DFT results

We ran HISS on a (11-20) slab of trigonal RuRh3Co2 [P3m1] (5.3 Å film) and found that its calculated band gap is 0.00 eV. We ran PBEsol+DMFT on triclinic Mg2CoAs2O8 [P-1] and found that its calculated band gap is 3.95 eV. When a two-dimensional structure of monoclinic TiMo2S6 [Cm] (2 layers) is calculated with r2SCAN+D3(BJ) (remark: doubtful: the gap is so narrow that the bands may be crossed or inverted), the calculated band gap is 0.10 eV. When tetragonal Hf2PdH2 [I4/mmm] is calculated with r2SCAN meta-GGA, the calculated band gap is 0.00 eV. When a (001) slab of tetragonal ScAgTe2 [P-421m] (4.6 Å film) is calculated with HSE06 hybrid DFT, the calculated band gap is 2.42 eV. We ran DFT (PBEsol) on monoclinic Ni5Cu6 [C2/m] and found that its calculated band gap is 0.00 eV. When tetragonal MnPd4Ni4 [I4/mmm] is calculated with HSE06 hybrid DFT, the calculated band gap is 0.00 eV. We ran DFT (PBEsol) on a (010) slab of orthorhombic SrN6 [Fddd] (14.4 Å film) and found that its calculated band gap is 3.34 eV. We ran HSE06 hybrid DFT on a (10-10) slab of rhombohedral MgLa3Zn4 [R-3m] (5.8 Å film) and found that its calculated band gap is 0.00 eV. When Mn2Fe2PdNi5 [Pmmm] is calculated with r2SCAN meta-GGA, the calculated band gap is 0.00 eV. When a (100) slab of orthorhombic ordered Cs0.75Na0.25Te [Immm] (8.6 Å film) is calculated with PBEsol+D3, the calculated band gap is 0.00 eV. When rhombohedral Li4BaAs2 [R-3m] is calculated with HSE06 hybrid DFT, the calculated band gap is 1.23 eV. When a (100) slab of orthorhombic Sn2Ge3C [Imm2] (9.7 Å film) is calculated with HISS, the calculated band gap is 0.54 eV. When a two-dimensional structure of orthorhombic CaThBr6 [Pmma] (1 layer) is calculated with HSE06+D3(BJ) (remark: doubtful: a label or description may not fit the structure that was computed), the calculated band gap is 3.27 eV. When a (100) slab of orthorhombic RhAsS [Pmn21] (9.1 Å film) is calculated with r2SCAN+SOC, the calculated band gap is 0.00 eV. In experiments on bulk RhAsS (phase not stated), the band gap is 1.2 eV. When a (11-20) slab of hexagonal MgPbSSe [P-6m2] (8.0 Å film) is calculated with HISS, the calculated band gap is 2.54 eV. When Hf2V2C3N [C2/m] is calculated with optB86b-vdW, the calculated band gap is 0.00 eV. We ran DFT (PBEsol) on a (100) slab of tetragonal Ti2Ni2Sn [P42/mnm] (13.5 Å film) and found that its calculated band gap is 0.00 eV. When the (100) surface of TiNbCN [C2/m] (8.7 Å film) is calculated with vdW-DF3-opt1, the calculated band gap is 0.00 eV. When CaFePC [P4/nmm] is calculated with DFT (PBEsol), the calculated band gap is 0.00 eV. We ran EV93 on LiAs [P21/c] and found that its calculated band gap is 0.54 eV. We ran HSE06 hybrid DFT on a (110) slab of monoclinic ScPd6Ga2 [C2/m] (7.7 Å film) and found that its calculated band gap is 0.00 eV. When a (10-10) slab of hexagonal FePt5 [P-62m] (12.4 Å film) is calculated with DFT (PBEsol), the calculated band gap is 0.00 eV. We ran MS-PBEl on the (101) surface of Zr4PtAg [P4/mmm] (9.5 Å film) and found that its calculated band gap is 0.00 eV. We ran optB88-vdW on a (110) slab of tetragonal MgSc5Ir4 [P4/mmm] (6.6 Å film) and found that its calculated band gap is 0.00 eV. We ran SOGGA11 on orthorhombic Ti4Cu2Al3Pt [Amm2] and found that its calculated band gap is 0.00 eV. When orthorhombic Ta2Au [Fmmm] is calculated with HSE06 hybrid DFT, the calculated band gap is 0.00 eV. When the (001) surface of Rh4Ni [I4/mmm] (18.2 Å film) is calculated with HSE12s, the calculated band gap is 0.00 eV. When a (101) slab of tetragonal PtCu6 [I4/mmm] (8.0 Å film) is calculated with HISS, the calculated band gap is 0.00 eV. We ran HSE06 hybrid DFT on MgLaY [I4mm] and found that its calculated band gap is 0.00 eV. We ran DFT (PBEsol) on a (11-20) slab of rhombohedral Na4HgP2 [R-3m] (12.4 Å film) and found that its calculated band gap is 0.63 eV. When tetragonal Rb2CuAuCl2Br4 [I4/mmm] is calculated with HSE06 hybrid DFT, the calculated band gap is 0.83 eV.